compound & symmetry & system & functional & remark & result \\
\hline
SnGeSi$_{6}$ & #156 & - & DFT-HSE06 & - & volume per atom 22.0 Å³/atom \\
titanium nitride Ti$_{4}$N & #221 & - & WC & - & formation energy -0.84 eV per atom \\
Al$_{2}$NP & #156 & (0001) biaxial strain, ε = -1% & DFT-r2SCAN & - & unit-cell edge length a 3.446 angstrom; lattice constant c 11.47 angstrom; D$_{calc}$ 2.784 g/cm3; mean NN distance 2.035 angstrom; shortest Al–neighbor distance in the first coordination shell 1.870 angstrom; maximum first-shell bond length around aluminum 2.351 angstrom \\
gallium tin selenide GaSnSe$_{3}$ & #162 & (0001) biaxial strain, ε = +0.75% & r2SCAN+D3(BJ) & without LO-TO splitting & ω$_{max}$(Γ) 236 cm⁻¹ \\
Ir-Pt-Sn compound IrPtSn$_{4}$ & #123 & - & DFT-PBEsol & - & formation energy -0.42 eV per atom \\
Be$_{2}$Zn$_{2}$Te$_{3}$S & #6 & - & SevenNet-l3i5+D3(BJ) (machine-learned potential) & - & formation energy -0.45 eV per atom \\
scandium indium aluminum nitride Sc$_{2}$InAl$_{3}$N$_{6}$ & #156 & - & N12 & - & formation energy -0.97 eV per atom \\
ZrMo$_{2}$CN$_{2}$ & #44 & - & DFT-HSE06 & doubtful: it includes the strain energy of another functional's geometry & formation energy -0.55 eV per atom \\